{"compound": "(001)-oriented SrPtGe surface", "space_group": "P2_13, no. 198", "system": "film thickness 13.2 Å", "method": "MS1", "work function [eV]": 3.24}